DFT results

Zr6RuSi2 (space group P-62m) by WC → mean density of states in a window of roughly ±0.2 eV centred on EF 1.104 states/eV per atom